Simulation summary

1. α-Ga2O3 (R-3c) containing 2.6×10²¹ cm⁻³ substitutional Ta on Ga sites (6.25% site fraction), periodic charge-neutral doping, pristine r2SCAN lattice constants, SOC not included: TASK on r²SCAN geometries (remark: not checked against measurements; dopant states pin the Fermi level, so the carrier count is an estimate) Ta character of the CBM 1.1 %, minority-minus-majority spin splitting of the conduction band minimum (CBM) 0.090 eV
2. rutile GeO2:Ta (P42/mnm) with Ta_Ge on 4.17% of Ge sites, 1.5×10²¹ cm⁻³, periodic charge-neutral doping, pristine r2SCAN lattice constants, SOC not included: HSE06 on r²SCAN geometries (remark: not checked against measurements) Ta character of the CBM 1.0 %, minority-minus-majority spin splitting of the conduction band minimum (CBM) 0.005 eV